DFT results

| Crystal | System | Method | Remark | Minimum He ion energy to give the threshold recoil [eV] | Minimum Ne ion energy to give the threshold recoil [eV] | Minimum Ar ion energy to give the threshold recoil [eV] | Minimum Kr ion energy to give the threshold recoil [eV] | Minimum Xe ion energy to give the threshold recoil [eV] | Minimum electron energy to give the threshold recoil [keV] |
|---|---|---|---|---|---|---|---|---|---|
| TiN(100) with each replaced N exchanged for 2 O, 8.4 per nm², starting from the bare surface | recoil ejection of Ti from the surface, kick along the outward normal to the Ti atom, which has 4 Ti-O bonds to the surface and lies 0.61 Å below the highest atom, 0.71 nm² cell at 0 K | r2SCAN molecular dynamics | not checked against measurements; the free atom's calculated spin isn't the real one's; from the kinematics of one elastic head-on hit from behind, so not a sputtering threshold | 53.1 | 18.1 | 15.3 | 16.4 | 19.3 | 263 |
| rearranged form of bare β-Ga2O3(010), then modified (O replaced by 2 Cl: 2.9 per nm²) | recoil ejection of Cl from the surface, kick along the outward normal to the Cl atom, which has 1 Cl-Ga bond to the surface and is outermost, 1.37 nm² cell at 0 K | r2SCAN molecular dynamics | not checked against measurements; from the kinematics of one elastic head-on hit from behind, so not a sputtering threshold | 13.5 | 5.31 | 4.93 | 5.88 | 7.33 | 74.0 |